According to r2SCAN+rVV10, Ce-doped SrHfO3 perovskite (1 Ce replacing Hf per 8 f.u.) (P-1 phase, no external stress) (remark: not checked against measurements) has a largest displacement of O from its ideal site of 0.58 Å.
According to r2SCAN+rVV10, SrZrO3 perovskite (2 Bi_Sr + 1 Sr vacancy per 8 f.u.) (configuration: lowest-energy found, stress: none, space group: Pm) (remark: not checked against measurements) has a largest displacement of O from its ideal site of 0.58 Å.